Simulation summary

reaction Al(CH3CH(CH2)CH3)3* → Al(CH3CH(CH2)CH3)2* + CH3CH(CH2)CH3* on Al-terminated RuAl(100) precovered with 1.9 (EtCp) per nm², surface cell area 1.61 nm² by harmonic transition-state theory on RPBE//rev-vdW-DF2 (remark: counts from the reactant's rearranged layer; the top may be too high, as its layer is in a higher form than the reactant's; the search may have missed a lower arrangement of the layer; any barrier to entering the layer is left out; may be too fast, as any rise to the separated fragments isn't counted) → log10(sr) at 300 °C, with sr the reactive sticking coefficient without blocking by the layer -28.1
HfZrO4 (Pc), interstitial N, net spin 1 μB at charge +4 and 0 μB at charge +3, in a metastable form at charge +4 by HISS (remark: one charge is never the lowest (negative U); such values missed their lab check) → energy of the effective phonon mode at charge +4, 1D configuration coordinate for the +4/+3 transition 27 meV, reorganization energy in charge state +3, from the optimized geometry of charge state +4 1.43 eV, Huang–Rhys S of the final charge state +3 after a vertical transition at the geometry of charge state +4 43, energy of the effective phonon mode at charge +3, 1D configuration coordinate for the +4/+3 transition 29 meV, FWHM at 0 K of the luminescence from electron capture by a centre of charge +4 0.55 eV
Bi/Na-substituted SrHfO3 in the perovskite structure (1 Sr-site Bi and 1 Sr-site Na per 8 f.u.), cell relaxed to zero stress, most favorable configuration found, in space group Pm, pseudocubic coordinate system with a ≤ b ≤ c by DFT-LDA (remark: not checked against measurements; functionals give different space groups; includes local shifts around the defects) → average polar displacement of Hf along a 0.008 angstrom, average b-axis polar displacement of hafnium atoms 0.019 angstrom, average Hf polar off-centering along c 0.000 angstrom
initially unpassivated, dimerized silicon (100) in the buckled p(2×2) structure, after adsorbing 1.7 iodine atoms per nm², removal of one surface atom as SiI(g), 1.18 nm² surface cell by rev-vdW-DF2//r²SCAN+rVV10 (remark: not checked against measurements; an upper bound) → energy cost of removal at the easiest site found, with any ligands abstracted from the surface 5.35 eV
HF* on Al/Cu-terminated η2-CuAl(001), Miller indices in the b < c < a setting by rev-vdW-DF2 → nearest surface Al distance from adsorbate F 2.06 angstrom, fluorine–hydrogen bond length in the adsorbate 1.00 angstrom
ZnO (zinc oxide), complex of Cu on the Zn site and Sn on the Zn site, global-minimum configuration found for each charge state by HSE (remark: not checked against measurements) → trace of the relaxation volume tensor for q = +2, EF at the VBM 12.1 Å3, V_rel (q = +2, EF = CBM) 17.2 Å3, dΔE_f/dε for (001) in-plane biaxial strain (positive in tension), q = +2, εF = 0 at the VBM -149 meV/%, dE_f/dε for uniaxial stress ∥ [100] (ε > 0 in tension, q = +2, EF = E_VBM, min. over orientations) -49 meV/%, maximum strain derivative of the defect formation energy over orientations, uniaxial tension along [100], charge state +2, Fermi level at the VBM -30 meV/%
B diffusion along the Σ7 (321)[-111] symmetric tilt grain boundary in bcc Mo by r²SCAN (remark: this method missed its lab check) → E_seg relative to the most stable bulk Mo site (negative = bound) -2.86 eV
HI* + O* → OH* + I* step on the Si/Ti-terminated (0001) facet of Ti5Si3 by rev-vdW-DF2 (remark: this method missed its lab check; the program warned about an electronic state; an adsorbed atom has sunk below the surface; the barrier may be far too high, as the path may not begin at the reactant's lowest pose) → ΔE‡ from the separately adsorbed reactants 0.73 eV